[r²SCAN] CaSiN (P4/nmm): formation energy = -0.9 eV per atom
[HSE06+D3] HgBr2 (I-42d): calculated band gap = 2.6 eV [observed: HgBr2 (Cmc21): band gap = 3.6 eV]